{"compound": "indium tantalum selenide In₂Ta₃Se₆", "space_group": "R32", "method": "r2SCAN meta-GGA", "formation enthalpy [eV per atom]": -0.80}
{"compound": "lithium silver selenide Li₅AgSe₃", "space_group": "C2/c", "method": "r2SCAN meta-GGA", "formation enthalpy [eV per atom]": -1.21}